Computed values

HSE06 on r2SCAN geometries run on amorphous gallium zinc oxide with an atomic Ga:Zn ratio of 2:1, O atom (bonded to 2 Ga and 1 Zn at 1.80 to 1.98 Å), defect-free, quenched sample 6 (remark: such values missed their lab check; a learned potential made the glass) finished: ¹⁷O C_Q = 5.38 MHz
r²SCAN run on amorphous indium gallium zinc oxide with an atomic ratio of In:Ga:Zn = 2:3:1, O atom (bonded to 1 In and 2 Ga; 2.34 Å from the defect) at an O vacancy with one H 2.9 Å away (charge -1; as H on metal; the missing O was bonded to 1 In and 2 Ga; the metals nearest to the vacant site are Ga at 1.4 Å, Ga at 1.6 Å, In at 2.2 Å, Ga at 2.8 Å and Ga at 3.5 Å) (remark: such values missed their lab check; a learned potential made the glass; metals trap two of the electrons, and in HSE06 such forms are almost never as stable as charge +1) finished: ¹⁷O C_Q = 6.07 MHz, η (EFG) = 0.32
r²SCAN run on amorphous indium gallium zinc oxide with an atomic ratio of In:Ga:Zn = 1:4:1, O atom (bonded to 2 In and 1 Ga; 2.98 Å from the defect) at an O vacancy holding two H (charge +2; as one H on metal and a hydroxyl; the missing O was bonded to 1 In, 1 Ga and 1 Zn; nearest metals Ga at 2.0 Å, In at 2.2 Å, Zn at 2.2 Å, Ga at 3.2 Å and Ga at 3.8 Å) (remark: such values missed their lab check; a learned potential made the glass) finished: ¹⁷O C_Q = 6.57 MHz, η (EFG) = 0.53
r²SCAN run on amorphous indium zinc oxide with an atomic In:Zn ratio of 5:1, O atom (bonded to 3 In and 1 Zn; 2.81 Å from the defect) (the lower in coupling of 2 such) at an O vacancy with one H 4.1 Å away (charge +1; as H on metal; the missing O was bonded to 4 In; the metals nearest to the vacant site are In at 2.2 Å, In at 2.3 Å, In at 2.5 Å, In at 2.7 Å and Zn at 2.9 Å) (remark: such values missed their lab check; a learned potential made the glass; the sign means little, as η is near 1) finished: ¹⁷O C_Q = -2.34 MHz, η (EFG) = 0.98
r²SCAN run on amorphous indium gallium zinc oxide with an atomic ratio of In:Ga:Zn = 1:1:2, O atom (bonded to 2 In and 2 Zn; 3.38 Å from the defect) at an O vacancy (charge 0; the missing O was bonded to 2 In and 2 Zn; nearest metals Zn at 1.6 Å, In at 1.9 Å, In at 2.4 Å, Zn at 2.6 Å and Ga at 3.3 Å) (remark: such values missed their lab check; a learned potential made the glass; the sign means little, as η is near 1) finished: ¹⁷O C_Q = 1.71 MHz, η (EFG) = 0.99
HSE06 on r2SCAN geometries run on amorphous In-Zn oxide (In:Zn = 2:1), O atom (bonded to 2 In and 2 Zn; 2.87 Å from the defect) at an O vacancy holding one H (charge -1; as H on metal; the missing O was bonded to 3 In; nearest metals In at 1.9 Å, In at 2.0 Å, In at 2.7 Å, Zn at 3.0 Å and Zn at 3.1 Å) (remark: such values missed their lab check; a learned potential made the glass; it may ionize in a larger cell; metals trap two of the electrons, and in HSE06 such forms are almost never as stable as charge +1) finished: ¹⁷O C_Q = 3.43 MHz
r²SCAN run on amorphous indium gallium oxide with an atomic In:Ga ratio of 3:1, O atom (bonded to 4 In at 2.12 to 2.29 Å), defect-free, quenched sample 7 (remark: such values missed their lab check; a learned potential made the glass) finished: ¹⁷O C_Q = -1.76 MHz, η (EFG) = 0.55
HSE06 on r2SCAN geometries run on amorphous indium gallium oxide with an atomic In:Ga ratio of 1:5, O atom (bonded to 3 Ga; 3.15 Å from the defect) at an O vacancy (charge +2; the missing O was bonded to 1 In and 2 Ga; nearest metals In at 2.3 Å, Ga at 2.5 Å, Ga at 2.9 Å, Ga at 3.1 Å and Ga at 3.3 Å) (remark: such values missed their lab check; a learned potential made the glass; includes a lasting rearrangement of the glass) finished: ¹⁷O C_Q = 6.31 MHz